Simulation summary

Crystal, Space group, System, Theory, "Distance from the Ge atom to its nearest neighbour, S (charge +2) [Å]", Displacement of the Ge atom from the lattice site (charge +2) [Å]
zinc blende cadmium sulfide, F-43m, germanium substitutional on cadmium, DD-RSH-CAM, 2.26, 0.01